Computed values

r2SCAN+rVV10 with HSE06 band edges gives Ba incorporated on the Cd sublattice (BaCd) in hexagonal CdSe (remark: a further charge may be stable) a stable dopant charge state q (the only one) of 0.00 e.